formula & symmetry & case & theory & theoretical bandgap energy [eV] \\
\hline
KAlTi$_2$O$_6$ & No. 123 & on the lattice of KScTi2O6 & DFT-HSE06 & 2.18 \\
Li$_2$TaNbO$_6$ & No. 83 & - & GW (G0W0 from PBE) & 3.16 \\